DFT results

Compound; System; Functional; Remark; Result
SiO₂(101) (α-cristobalite, 4.9 single silanols/nm²); "band of the bend of OH bonded to Si (the higher in wavenumber of 2 such; one mode per cell) at the reacting site before the step Hf-O-H* + AlMe3 → Hf-O-AlMe2* + CH4 (earlier: HfCl4 binds at O-H and loses Cl as HCl, then H2O replaces the grafted group's Cl with OH, releasing HCl (three times)), 1.6 nm² cell"; r²SCAN+rVV10; such values missed their lab check in r2SCAN+rVV10; "harmonic wavenumber 1088 cm-1; harmonic wavenumber with D in place of H 809 cm-1"
amorphous indium gallium zinc oxide with an atomic ratio of In:Ga:Zn = 1:1:2; "Zn atom (bonded to 4 O; 3.23 Å from the defect) at an O vacancy (charge +2; the missing O was bonded to 2 In and 2 Zn; nearest metals Zn at 2.3 Å, In at 2.3 Å, In at 2.3 Å, Zn at 2.8 Å and Zn at 3.2 Å)"; LAK on r²SCAN geometries; "such values missed their lab check; a learned potential made the glass; the sign means little, as η is near 1"; quadrupole coupling C_Q of ⁶⁷Zn 23.3 MHz
cleavage of adsorbed SiH₃CH₃ to adsorbed SiH₂CH₃ plus adsorbed H on Ru/Si-terminated CsCl-type RuSi(110) precovered to 6.2 CO per nm²; 0.97 nm² cell; r²SCAN+rVV10//rev-vdW-DF2; the same calculation in rev-vdW-DF2 missed its lab check on clean surfaces' barriers; "reverse activation barrier from the separately adsorbed products 1.06 eV; energy of the transition state relative to the gas-phase reactant -0.59 eV; energy of the transition state less that on the clean surface, both relative to the gas 0.82 eV"
bilayer of α-In2Se3-type Al2Te3 (fourfold side down) in AbBcA CbBaC stacking; sites lettered from the bottom, anions in capitals; rev-vdW-DF2 with spin-orbit coupling; "not checked against measurements; rough, as the gap is nearly or fully closed"; calculated band gap 0.00 eV
non-crystalline In-Zn oxide of metal composition In:Zn = 1:1; "O atom (of a hydroxyl; neighbours Zn at 2.04 Å (which has 4 O), Zn at 2.11 Å (5 O), Zn at 2.14 Å (4 O); H at 0.974 Å; 0.97 Å from the defect) at interstitial H (charge -1; as a hydroxyl; nearest metals Zn at 2.4 Å, Zn at 2.5 Å, Zn at 2.6 Å, Zn at 2.8 Å and In at 3.3 Å)"; r²SCAN ΔSCF; "a learned potential made the glass; it may ionize in a larger cell; metals trap two of the electrons, and in HSE06 such forms are almost never as stable as charge +1; without the cell's charged background, about 0.2 eV higher per unit of positive charge"; core-level O 1s binding-energy shift (relative to its element's mean in the defect-free film) 0.98 eV
Si-O bond breaking by F⁻(aq) in SiO₂ modeled as a Si(OSiH₃)F₂-OSiH₃ cluster; 2 further explicit waters, etchant at 1 mol/L, associative path; r²SCAN-D4/SMD//B3LYP-D4; "this method missed its lab check; no saddle was found, so a constrained structure stands in for it; in ωB97M-V/SMD it lies below a neighboring minimum, so is no barrier from that side"; Gibbs energy of the first transition state relative to the separated reactants (Si-F forms, 25 °C) 26.3 kJ/mol
amorphous indium gallium zinc oxide with an atomic ratio of In:Ga:Zn = 4:1:1; "O atom (bonded to 3 In and 1 Zn; 3.10 Å from the defect) at an O vacancy (charge 0; the missing O was bonded to 4 In; nearest metals In at 1.8 Å, In at 2.1 Å, In at 2.2 Å, In at 2.8 Å and In at 3.5 Å)"; LAK on r²SCAN geometries; "such values missed their lab check; a learned potential made the glass; includes a lasting rearrangement of the glass"; quadrupole coupling C_Q of ¹⁷O -2.68 MHz
zincite (ZnO); C_O defect, charge +3, 1 unpaired electron, C relaxed off the site, like an interstitial beside a vacancy, no free-carrier scattering, 1e20 defects/cm³; HSE06 (partly with r²SCAN force constants) + T-matrix and Boltzmann transport; "the same calculation in r2SCAN missed its lab check on dopants that give free carriers; the defect's scattering is probably a little low; leaves out scattering by the defect's spin or reorientation; rough, as an atom is too loosely held to be harmonic"; "mean phonon-defect scattering rate from the force-constant change alone (1.5 THz) 140 ns⁻¹; mean phonon-defect scattering rate from the force-constant change alone (2 THz) 100 ns⁻¹; mean phonon-defect scattering rate from the force-constant change alone (3 THz) 150 ns⁻¹; mean phonon-defect scattering rate from the force-constant change alone (4 THz) 140 ns⁻¹"
a-Al₂O₃/a-SiO₂ stack; "O vacancy (charge +2; 5.2 Å into the amorphous Al2O3 from the interface; nearest its centre are O at 1.8 Å, Al at 2.0 Å and O at 2.1 Å) in a stack"; PBEsol on HSE06 geometries; "atoms' shifts narrowly missed their lab check; one small model of the interface; includes a wider rearrangement of the stack"; "initial-state Al 2p binding-energy shift caused by the defect (one atom 3.1 Å from the defect's centre) 0.19 eV; initial-state O 1s binding-energy shift caused by the defect (one atom 3.2 Å from the defect's centre) 0.62 eV; initial-state Al 2p binding-energy shift caused by the defect (one atom 3.2 Å from the defect's centre) 1.15 eV; initial-state O 1s binding-energy shift caused by the defect (one atom 3.3 Å from the defect's centre) 0.27 eV"
the gas-phase dissociative ionization e⁻ + Ti(OMe)4(NHMe2) → Ti(OMe)3(NHMe2)⁺ + OCH3 + 2 e⁻; -; PBE0-D3(BJ)//ωB97X-D3(BJ); not checked against measurements; thermochemical threshold energy at 0 K 8.43 eV
wurtzite AlN; Co_Al defect, charge -1, spin 3/2, about C3v symmetry, nucleus: N with 3 Al at 1.84 to 1.86 Å and 1 Co at 2.02 Å, 2.02 Å from the atom with the most spin, mean of 3 alike; r²SCAN on HSE06 geometries; in a test radical the isotropic part was over 25% off the all-electron value; "isotropic ¹⁴N hyperfine coupling a 4.42 MHz; axial ¹⁴N hyperfine coupling b (A∥ = a + 2b) 0.95 MHz"
the reaction CH3CHC* → CH2CHC* + H* on Pt(111); -; harmonic transition-state theory on RPBE//rev-vdW-DF2; -; "log10 of the forward rate constant in s⁻¹ (200 °C) 3.6; log10 of the forward rate constant in s⁻¹ (300 °C) 5.2; log10 of the forward rate constant in s⁻¹ (400 °C) 6.4; log10 of the backward rate constant in s⁻¹ (300 °C, per site at unit coverages) 8.0"